First-principles data

When Mn substituting for Al at the Σ9 (221)[1-10] symmetric tilt grain boundary in CsCl-type NiAl (Al substitutional site, 2.2 Å off the boundary plane, 1 solute/0.74 nm²) is calculated with r2SCAN (remark: not checked against measurements), the impurity segregation energy with respect to a substitutional lattice site in bulk NiAl (negative if bound) is -0.16 eV.